Simulation summary

r2SCAN meta-GGA predicts that V<sub>Zr</sub><sup>0</sup> (8-fold site) in In<sub>3</sub>Zr<sub>5</sub> (P6<sub>3</sub>/mcm) (32-atom cell) has a density of states within about 0.4 eV of the Fermi level of 1.004 states/eV per atom.

rev-vdW-DF2 gives Zn substituting for Fe in Fe2Ni7 (P-62m) (1 in 6) a density of states within about 0.4 eV of the Fermi level of 1.141 states/eV per atom, a spin polarisation near the Fermi level of -44.51 %, a net spin moment of the cell of 24.48 μB and a largest spin moment on one atom of 2.604 μB.